[MACE-MPA-0 (machine-learned potential)] LaPd2Sn2 in C2/m: B_0 = 79 GPa
[EAM (force field)] Ta2W2Mo intermetallic in I4mm: B_0 = 244 GPa
[DFT (PBEsol)] Sr2Au in Fm-3m: B_0 = 27 GPa
[rVV10] GaAlS2Se in Cm: B_0 = 36 GPa
[hybrid DFT (HSE06)] In4As3P in Pm-3m: B_0 = 76 GPa
[Hartree-Fock] Ca2SrWO6 in C2/m: B_0 = 117 GPa
[PET-OMat-S (machine-learned potential)] ScZrSnC in P-3m1: B_0 = 103 GPa
[PET-OMAD-S (machine-learned potential)] ordered AuTe0.5S0.5 in Cmc21: B_0 = 31 GPa
[PET-OMat-S (machine-learned potential)] Au3Cu2In intermetallic in P-6m2: B_0 = 105 GPa
[DFT (PBEsol)] cesium magnesium lead telluride Cs2MgPbTe4 in I-42m: B_0 = 16 GPa
[BEEF-vdW] barium cadmium oxide BaCdO2 in P3121: B_0 = 64 GPa
[MACE-MPA-0+D3(BJ) (machine-learned potential)] Ca4ZnO5 in I4: B_0 = 111 GPa
[PET-OMat-S (machine-learned potential)] NbRu7 intermetallic in Cmm2: B_0 = 262 GPa
[DFT (PBEsol)] mercury tin selenide HgSnSe2 in P4/mmm: B_0 = 63 GPa
[SevenNet-0 (machine-learned potential)] gadolinium potassium sodium sulfide Gd3KNa2S6 in C2/m: B_0 = 43 GPa
[PET-OMat-S (machine-learned potential)] SrYZn2Ga2 intermetallic in P-3m1: B_0 = 45 GPa